{"formula": "gamma-B", "xc": "r²SCAN", "static permittivity": 13.5, "experiment": "B (phase not stated): static permittivity 12 (approximate value)"}
{"formula": "Cu2MgTiS4", "sg": "I-42m", "xc": "r²SCAN", "static permittivity": 11.6}
{"formula": "copper iron tin sulfide (Cu2FeSnS4)", "sg": "No. 121", "xc": "r2SCAN and PBEsol+U", "static permittivity": 13.4}
{"formula": "Mg2Al2Se5", "sg": "P-3m1", "xc": "r2SCAN and r2SCAN+rVV10", "static permittivity": 9.4}